Within AM05, tetragonal AlLu4Mg3 in P4/mmm, no. 123 is found to have a formation energy per atom of -0.1 eV atom⁻¹. Within DFT (LDA), tetragonal AlMn in P4/mmm, no. 123 (ε_[001] = -1.5%, uniaxial) is found to have a magnetic moment of 1.0 μB per atom. cubic SnO2 in Fd-3m, no. 227 ([110], [001] shear strain component = +4.5%) was studied in GW (G0W0@PBE), where its calculated E_g (direct) equals 3.443 eV. In the lab, unstrained SnO2 (rutile, P42/mnm) shows a band gap of 3.5 eV. Within SevenNet-0 (machine-learned potential), rhombohedral GaNiRu2Y4 in R-3m, no. 166 is found to have an isotropic shear modulus μ (Hill approximation) of 25.75 GPa, a VRH Young's modulus of 70.35 GPa, a c11 of 118.8 GPa, a c12 of 73.43 GPa, a c13 of 68.84 GPa and a c33 of 128.3 GPa. monoclinic C2H4N2NiO4 in P2_1/c, no. 14 was studied in rVV10 (remark: not the ground state), where its lowest zone-centre optic mode frequency (negative when imaginary) equals 48.78 cm-1. AgAuZnSiTe4 in I-4 was studied in PET-MAD-S 1.6 (machine-learned potential), where its bulk elastic modulus equals 50 GPa. Within PET-MAD-S 1.6 (machine-learned potential), YGa3 in Pm-3m (-3% biaxial strain in the (001) plane) (remark: without LO-TO splitting) is found to have a highest Γ-point phonon frequency of 217 cm-1. rhombohedral Al4RuRh2 in R3m, no. 160 (-1% (0001) biaxial strain) was studied in DFT-r2SCAN, where its energy difference ΔE with respect to the unstrained lattice equals 3.080 meV/atom and its average of the two in-plane principal stresses (tension taken as positive) equals -3.489 GPa.